Calculated properties

We ran optB88-vdW//rev-vdW-DF2 on the reaction HCOOH* → HCO* + OH* on Rh(211) precovered with 1.7 hfac per nm² (1.78 nm² cell, hfac: hexafluoroacetylacetonate) (remark: the same calculation in rev-vdW-DF2 missed its lab check on clean surfaces' barriers; the layer has a lower arrangement that the search missed; the search may have missed a lower arrangement of the layer; the clean surface's cell may differ in width) and found that its change in transition-state energy from the clean surface, with both energies relative to the gas is -0.04 eV.
We ran RPBE//rev-vdW-DF2 on the surface step Ru(acac)3* → Ru(acac)2* + acac* on a slab of Ru(0001) carrying 5.7 preadsorbed NH per nm² (1.59 nm² cell, acac: acetylacetonate) (remark: the barrier may be far too high, as the path may not begin at the reactant's lowest pose; DFT didn't follow the whole path; the clean surface's value is doubtful) and found that its change in transition-state energy from the clean surface, with both energies relative to the gas is 2.16 eV.
When the reaction Ti(C6H6)2* → Ti(C6H6)* + C6H6* on Si-terminated C54-TiSi2(111) precovered with 8.8 Cl per nm² (1.82 nm² cell) is calculated with RPBE//rev-vdW-DF2 (remark: the layer has a lower arrangement that the search missed; the barrier may be far too high, as the path may not begin at the reactant's lowest pose; the surface itself rearranges; the layer rearranges into a higher form than its reference, and a lower one may exist; may include a further rebuilding of the surface; DFT didn't follow the whole path; it binds differently on the clean surface; the clean surface's value is doubtful), the change in transition-state energy from the clean surface, with both energies relative to the gas is -0.52 eV.
We ran RPBE//rev-vdW-DF2 on the reaction Cu(hfac)(vtms)* → Cu(hfac)* + vtms* on Al-terminated θ-CuAl2(001) precovered with 1.6 hfac per nm² (1.83 nm² cell, hfac: hexafluoroacetylacetonate, vtms: vinyltrimethylsilane, SiC5H12) (remark: the surface itself rearranges; the layer rearranges into a higher form than its reference, and a lower one may exist; it binds differently on the clean surface; the clean surface's value is doubtful; further bonds break past the saddle) and found that its change in transition-state energy from the clean surface, with both energies relative to the gas is 1.43 eV.
When the reaction Co(acac)3* → Co(CH3C(O)CHC(CH2)O)(acac)2* + H* on Si-terminated CoSi2(111) precovered with 16.1 Si per nm² (1.49 nm² cell, acac: acetylacetonate) is calculated with RPBE//rev-vdW-DF2 (remark: it binds differently on the clean surface), the change in transition-state energy from the clean surface, with both energies relative to the gas is 0.87 eV.
We ran rev-vdW-DF2 on the decomposition of surface-bound CH3OH to surface-bound CH2OH and H on Mo(110) with 8.9 coadsorbed Cl atoms per nm² (simulation cell of 1.12 nm² in the surface plane) (remark: this method missed its lab check on clean surfaces' barriers; the layer rearranges into a higher form than its reference, and a lower one may exist; it binds differently on the clean surface) and found that its change in transition-state energy from the clean surface, with both energies relative to the gas is 1.47 eV.
We ran RPBE//rev-vdW-DF2 on the reaction Ir(CH2CHCH2)3* → Ir(CH2CHCH2)2* + CH2CHCH2* on Ir(111) precovered with 3.1 CH2CHCH2 per nm² (1.61 nm² cell) (remark: the clean surface's value is doubtful; it binds differently on the clean surface) and found that its change in transition-state energy from the clean surface, with both energies relative to the gas is 1.05 eV.
When the reaction Ru(C6H6)(chd)* → Ru(cyclo[CH2CHCHCHCHCH])(C6H6)* + H* on Al-terminated RuAl(100) precovered with 1.9 CH3CH(CH2)CH3 per nm² (1.61 nm² cell, chd: 1,3-cyclohexadiene) is calculated with optB88-vdW//rev-vdW-DF2 (remark: the same calculation in rev-vdW-DF2 missed its lab check on clean surfaces' barriers; it binds differently on the clean surface), the change in transition-state energy from the clean surface, with both energies relative to the gas is 0.12 eV.
We ran optB88-vdW//rev-vdW-DF2 on the SiH2I2* → SiHI2* + H* step on Si-terminated t-WSi2(112) at a CO precoverage of 9.6 nm⁻² (simulation cell of 1.24 nm² in the surface plane) (remark: the same calculation in rev-vdW-DF2 missed its lab check on clean surfaces' barriers; the layer has a lower arrangement that the search missed; the surface itself rearranges; counts from the reactant's rearranged layer; the search may have missed a lower arrangement of the layer; may include a further rebuilding of the surface; the layer is metastable; only an estimate, as no saddle converged; it binds differently on the clean surface; the top lies below the separated reactants or products) and found that its change in transition-state energy from the clean surface, with both energies relative to the gas is 1.10 eV.
When SiH3Cl* dissociation to SiH3* + Cl* on the (111) face of Si-terminated NiSi2 carrying 7.8 CO per nm² (simulation cell of 1.15 nm² in the surface plane) is calculated with optB88-vdW//rev-vdW-DF2 (remark: the same calculation in rev-vdW-DF2 missed its lab check on clean surfaces' barriers; the layer has a lower arrangement that the search missed; the surface itself rearranges; counts from the reactant's rearranged layer; the top may be too high, as its layer is in a higher form than the reactant's; the layer is metastable; it binds differently on the clean surface), the change in transition-state energy from the clean surface, with both energies relative to the gas is 0.55 eV.
We ran rev-vdW-DF2 on the dissociation of adsorbed Ni(CH2CHCH2)2 into adsorbed Ni(CH2CHCH2) and CH2CHCH2 on mixed Ni/Si-terminated NiSi(111) precovered with 7.8 nickel atoms per nm² (simulation cell of 1.16 nm² in the surface plane) (remark: this method missed its lab check on clean surfaces' barriers; the barrier may be far too high, as the path may not begin at the reactant's lowest pose; it binds differently on the clean surface) and found that its change in transition-state energy from the clean surface, with both energies relative to the gas is -0.89 eV.
We ran RPBE//rev-vdW-DF2 on the surface reaction Si3H8* + I* ⟶ SiH3SiH2SiH2* + HI* over Si-terminated NbSi2(10-12) with 5.2 nm⁻² of preadsorbed I (simulation cell of 1.53 nm² in the surface plane) (remark: the barrier may be too high, as the path starts above the reactants' lowest state; the surface itself rearranges; it binds differently on the clean surface; the clean surface's value is doubtful) and found that its change in transition-state energy from the clean surface, with both energies relative to the gas is 1.52 eV.
When the MoO2Cl2* → MoOCl2* + O* step on Si-terminated t-MoSi2(112) at a N(CH3)2 precoverage of 4.0 nm⁻² (simulation cell of 1.24 nm² in the surface plane) is calculated with optB88-vdW//rev-vdW-DF2 (remark: the same calculation in rev-vdW-DF2 missed its lab check on clean surfaces' barriers; the surface itself rearranges), the change in transition-state energy from the clean surface, with both energies relative to the gas is 0.01 eV.
We ran optB88-vdW//rev-vdW-DF2 on Si2H6* dissociation to SiH3SiH2* + H* on the (10-12) face of Si-terminated TaSi2 carrying 7.9 CH3 per nm² (simulation cell of 1.53 nm² in the surface plane) (remark: the same calculation in rev-vdW-DF2 missed its lab check on clean surfaces' barriers; the layer has a lower arrangement that the search missed; the layer rearranges into a higher form than its reference, and a lower one may exist; the barrier may be too low, as DFT didn't follow the whole path; it binds differently on the clean surface; the clean surface's value is doubtful) and found that its change in transition-state energy from the clean surface, with both energies relative to the gas is 1.08 eV.
We ran rev-vdW-DF2 on the reaction Si2H6* → 2 SiH3* on Si-terminated Mo3Si(110) precovered with 3.0 CO per nm² (simulation cell of 1.35 nm² in the surface plane) (remark: this method missed its lab check on clean surfaces' barriers; the clean surface's value is doubtful) and found that its change in transition-state energy from the clean surface, with both energies relative to the gas is 0.03 eV.
We ran r2SCAN+rVV10//rev-vdW-DF2 on the reaction Si2Cl6* → 2 SiCl3* on Co/Si-terminated CoSi(100) precovered with 6.8 Cl per nm² (simulation cell of 1.17 nm² in the surface plane) (remark: the same calculation in rev-vdW-DF2 missed its lab check on clean surfaces' barriers; the energy of spin polarization is rev-vdW-DF2's; the layer rearranges into a higher form than its reference, and a lower one may exist; only an estimate, as no saddle converged; the slab's lower magnetic state isn't used; it binds differently on the clean surface) and found that its change in transition-state energy from the clean surface, with both energies relative to the gas is 4.86 eV.